DFT results

formula, symmetry, system, functional, theoretical band gap [eV]
Ag3NbSe4, P-43m, -, HSE06@PBE, 2.50
GeBiInTe4, -, "sheet, +1% biaxial strain in its plane", LDA, 0.43
AuCu3Sn4, C2, -1% biaxial strain in the (001) plane, PBE+D3(BJ), 0.00
BaCaYBiO6, F-43m, on the lattice of BaCaYSbO6, r²SCAN, 3.28
TiTaW2, P4/mmm, -, LDA, 0.00
Ba2SrTi3O9, Cmmm, -, PBEsol, 1.79
titanium orthosilicate, C2, +2% biaxial strain in the (001) plane, HSE06+D3(BJ)-ATM, 5.47
Cs2Pb2Cl3I3, P-4m2, at 6 GPa, HSE06, 2.07